DFT results

With r²SCAN+rVV10, we obtain for (3-aminopropyl)triethoxysilane adsorbed on bare TiN(100) (coverage 0.56 per nm², intact) a shortest bond from adsorbate O to surface Ti of 2.40 Å, a shortest bond from adsorbate N to surface Ti of 2.29 Å, a largest change in C-O bond length on adsorption of 0.042 Å, a largest change in Si-O bond length on adsorption of 0.034 Å and a largest change in C-C bond length on adsorption of 0.016 Å.